Calculated properties

β-ZrF4(100) surface, reaction Zr* + 4 F* + 2 SiBr4(g) → Zr vacancy + ZrF2Br2(g) + 2 SiFBr3(g) at a top Zr atom (originally bonded to 6 F), 1.54 nm² cell by HSE06-D3(BJ)//r2SCAN+rVV10 (remark: r2SCAN+rVV10 missed its lab check on which materials etch) => overall reaction energy per atom removed 2.53 eV
surface-fluorinated β-Ga2O3(010), 11.6 F nm⁻², reaction Ga* + 3 F* + pyridine(g) → Ga vacancy + GaF3(py)(g) (py = pyridine) at a top Ga atom (originally bonded to 3 F and 2 O), 1.37 nm² cell by r2SCAN+rVV10 (remark: not checked against measurements; the surface is metastable, as it has a lower form) => overall reaction energy per atom removed 3.10 eV
Al2O3 bulk [R-3c], etch reaction 1/2 Al2O3(s) + 3 HCl(g) + CO(g) → AlCl3(CO)(g) + 1.5 H2O(g) by HSE06-D3(BJ)//r2SCAN+rVV10 (remark: only r2SCAN+rVV10 has a lab check's verdict) => overall reaction energy per atom removed 0.98 eV
m-ZrO2(-111) fluorinated to 18.0 F per nm², reaction Zr* + 4 F* + 3 HNMe2(g) → Zr vacancy + ZrF(NMe2)3(g) + 3 HF(g) at a top Zr atom (originally bonded to already come out onto the surface, 6.4 Å from its site, and has 6 F), in a rebuilt form of the surface, 1.33 nm² cell by HSE06-D3(BJ)//r2SCAN+rVV10 (remark: r2SCAN+rVV10 missed its lab check on which materials etch; the surface has many rebuilt forms, and lower ones may exist; the surface is metastable, as it has a lower form) => overall reaction energy per atom removed 5.81 eV
fluorinated bixbyite In2O3(111), F areal density 3.4 × 10¹⁴ cm⁻², reaction In* + 3 F* + SiBr4(g) → In vacancy + InF2Br(g) + SiFBr3(g) at a top In atom (originally bonded to 3 O and 3 F), 1.78 nm² cell by rev-vdW-DF2//r2SCAN+rVV10 (remark: r2SCAN+rVV10 missed its lab check on which materials etch) => overall reaction energy per atom removed 4.20 eV
ZnO(10-10) (wurtzite, P6_3mc, bare surface), reaction Zn* + 2 Htfac(g) → Zn vacancy holding 2 H + Zn(tfac)2(g) (tfac = trifluoroacetylacetonate) at a top Zn atom (originally bonded to 3 O), 1.34 nm² cell by rev-vdW-DF2//r2SCAN+rVV10 (remark: r2SCAN+rVV10 missed its lab check on which materials etch) => overall reaction energy per atom removed -0.86 eV
F-covered amorphous HfO2 (6.7 F atoms/nm²), reaction Hf* + 4 F* + HCl(g) → Hf vacancy + HfF3Cl(g) + HF(g) at a top Hf atom (originally bonded to 5 F and 1 O), 1.19 nm² cell by HSE06-D3(BJ)//r2SCAN+rVV10 (remark: r2SCAN+rVV10 missed its lab check on which materials etch; one patch of a glass that a learned potential made; the surface is metastable, as it has a lower form) => overall reaction energy per atom removed 4.10 eV
solid copper [Fm-3m], etch reaction Cu(s) + HCl(g) + PMe3(g) → CuCl(PMe3)(g) + 0.5 H2(g) by RPBE//r2SCAN+rVV10 (remark: only r2SCAN+rVV10 has a lab check's verdict) => overall reaction energy per atom removed -0.55 eV
PdCl2 bulk [Pnnm], etch reaction PdCl2(s) + TMEDA(g) → PdCl2(TMEDA)(g) (TMEDA = tetramethylethylenediamine) by r2SCAN+rVV10 => overall reaction energy per atom removed -0.47 eV
bulk CuCl2 [C2/m], etch reaction CuCl2(s) + HCOOH(g) → CuCl(HCOO)(g) + HCl(g) by HSE06-D3(BJ)//r2SCAN+rVV10 (remark: only r2SCAN+rVV10 has a lab check's verdict) => overall reaction energy per atom removed 2.20 eV
(100) face of ZnCl2 in the δ phase, reaction Zn* + 2 Cl* + 2 CH4(g) → Zn vacancy + Zn(CH3)2(g) + 2 HCl(g) at a top Zn atom (originally bonded to 4 Cl), 1.82 nm² cell by HSE06-D3(BJ)//r2SCAN+rVV10 (remark: r2SCAN+rVV10 missed its lab check on which materials etch) => overall reaction energy per atom removed 5.69 eV
bulk YF3 [Pnma], etch reaction YF3(s) + CH4(g) → YF2(CH3)(g) + HF(g) by HSE06-D3(BJ)//r2SCAN+rVV10 (remark: only r2SCAN+rVV10 has a lab check's verdict) => overall reaction energy per atom removed 7.12 eV
pristine Cr2O3(01-12) surface, reaction Cr* + 3 Hacac(g) → Cr vacancy holding 3 H + Cr(acac)3(g) at a top Cr atom (originally bonded to 5 O), 1.32 nm² cell by ωB97M-V//r2SCAN+rVV10 (remark: r2SCAN+rVV10 missed its lab check on which materials etch) => overall reaction energy per atom removed -2.36 eV
Co(0001) with an adatom, reaction Co* + 3 CO(g) → Co(CO)3(g) at the added Co atom (originally bonded to 3 Co), 1.31 nm² cell by r2SCAN+rVV10 (remark: not checked against measurements) => overall reaction energy per atom removed -1.42 eV
clean bixbyite Y2O3(111), reaction Y* + 3 HCl(g) + TMEDA(g) → Y vacancy holding 3 H + YCl3(TMEDA)(g) (TMEDA = tetramethylethylenediamine) at a top Y atom (originally bonded to 5 O), 1.94 nm² cell by HSE06-D3(BJ)//r2SCAN+rVV10 (remark: not checked against measurements) => overall reaction energy per atom removed -2.62 eV
HfF4(100) with an extra HfF4 formula unit, reaction Hf* + 4 F* + HCOOH(g) → HfF3(HCOO)(g) + HF(g) at the added Hf atom (originally bonded to 6 F), 1.52 nm² cell by HSE06-D3(BJ)//r2SCAN+rVV10 (remark: r2SCAN+rVV10 missed its lab check on which materials etch) => overall reaction energy per atom removed 1.89 eV
SnF4(001) slab, reaction Sn* + 4 F* + 4 SiCl4(g) → Sn vacancy + SnCl4(g) + 4 SiFCl3(g) at a top Sn atom (originally bonded to 6 F), 1.65 nm² cell by ωB97M-V//r2SCAN+rVV10 (remark: r2SCAN+rVV10 missed its lab check on which materials etch) => overall reaction energy per atom removed 0.63 eV
AlF3 bulk [R-3c], etch reaction AlF3(s) + 2 Hhfac(g) → AlF(hfac)2(g) + 2 HF(g) by HSE06-D3(BJ)//r2SCAN+rVV10 (remark: only r2SCAN+rVV10 has a lab check's verdict) => overall reaction energy per atom removed 2.10 eV
NiF2 bulk [P42/mnm], etch reaction NiF2(s) + HCl(g) → NiFCl(g) + HF(g) by ωB97M-V//r2SCAN+rVV10 (remark: only r2SCAN+rVV10 has a lab check's verdict) => overall reaction energy per atom removed 2.95 eV
amorphous-phase AlOF, reaction Al* + 3 F* + SiH4(g) → Al vacancy + AlHF2(g) + SiH3F(g) at a top Al atom (originally bonded to 4 F and 2 O), in a rebuilt form of the surface, 1.39 nm² cell by rev-vdW-DF2//r2SCAN+rVV10 (remark: r2SCAN+rVV10 missed its lab check on which materials etch; one site of one small amorphous model) => overall reaction energy per atom removed 5.09 eV
ScF3(100) surface at a six-coordinate site, reaction Sc* + 3 F* + 3 Al(CH3)3(g) → Sc vacancy + Sc(CH3)3(g) + 3 AlF(CH3)2(g) at a top Sc atom (originally bonded to 6 F), 1.62 nm² cell by r2SCAN+rVV10 (remark: this method missed its lab check on which materials etch; includes a rearrangement of the surface; the vacancy's form may be peculiar to r2SCAN+rVV10) => overall reaction energy per atom removed 6.21 eV
β-ZrF4(100) surface, reaction Zr* + 4 F* + C2H6(g) → Zr vacancy + ZrF3(C2H5)(g) + HF(g) at a top Zr atom (originally bonded to 6 F), 1.54 nm² cell by ωB97M-V//r2SCAN+rVV10 (remark: r2SCAN+rVV10 missed its lab check on which materials etch) => overall reaction energy per atom removed 5.90 eV
NiCl2(10-14) slab, reaction Ni* + 2 Cl* + iPrOH(g) → Ni vacancy + NiCl(OiPr)(g) + HCl(g) at a top Ni atom (originally bonded to 5 Cl), 1.44 nm² cell by ωB97M-V//r2SCAN+rVV10 (remark: r2SCAN+rVV10 missed its lab check on which materials etch) => overall reaction energy per atom removed 4.16 eV
bulk LiF [Fm-3m], etch reaction LiF(s) + Hacac(g) → Li(acac)(g) + HF(g) by rev-vdW-DF2//r2SCAN+rVV10 (remark: only r2SCAN+rVV10 has a lab check's verdict) => overall reaction energy per atom removed 2.11 eV
MgCl2 bulk [R-3m], etch reaction MgCl2(s) + 2 iPrOH(g) → Mg(OiPr)2(g) + 2 HCl(g) by r2SCAN+rVV10 => overall reaction energy per atom removed 4.45 eV
LaF3(0001), reaction La* + 3 F* + 2 Hacac(g) → La vacancy + LaF(acac)2(g) + 2 HF(g) at a top La atom (originally bonded to 9 F), 1.33 nm² cell by r2SCAN+rVV10 (remark: this method missed its lab check on which materials etch) => overall reaction energy per atom removed 5.69 eV
bulk ZnF2 [P42/mnm], etch reaction ZnF2(s) + 2 HNMe2(g) → Zn(NMe2)2(g) + 2 HF(g) by HSE06-D3(BJ)//r2SCAN+rVV10 (remark: only r2SCAN+rVV10 has a lab check's verdict) => overall reaction energy per atom removed 3.76 eV
LaCl3(10-10) slab, reaction La* + 3 Cl* + 3 Hhfac(g) → La vacancy + La(hfac)3(g) + 3 HCl(g) at a top La atom (originally bonded to 8 Cl), 1.96 nm² cell by ωB97M-V//r2SCAN+rVV10 (remark: r2SCAN+rVV10 missed its lab check on which materials etch) => overall reaction energy per atom removed 3.85 eV
MgO bulk [Fm-3m], etch reaction MgO(s) + 2 Hacac(g) → Mg(acac)2(g) + H2O(g) by HSE06-D3(BJ)//r2SCAN+rVV10 (remark: only r2SCAN+rVV10 has a lab check's verdict) => overall reaction energy per atom removed 0.54 eV
InF3 bulk [R-3c], etch reaction InF3(s) + 2 HCl(g) → InFCl2(g) + 2 HF(g) by ωB97M-V//r2SCAN+rVV10 (remark: only r2SCAN+rVV10 has a lab check's verdict) => overall reaction energy per atom removed 2.20 eV
CaF2(111) slab, reaction Ca* + 2 F* + 2 SiCl4(g) → Ca vacancy + CaCl2(g) + 2 SiFCl3(g) at a top Ca atom (originally bonded to 7 F), 1.52 nm² cell by ωB97M-V//r2SCAN+rVV10 (remark: r2SCAN+rVV10 missed its lab check on which materials etch) => overall reaction energy per atom removed 5.08 eV
Cu2O bulk [Pn-3m], etch reaction 1/2 Cu2O(s) + Hhfac(g) → Cu(hfac)(g) + 0.5 H2O(g) by r2SCAN+rVV10 => overall reaction energy per atom removed 1.81 eV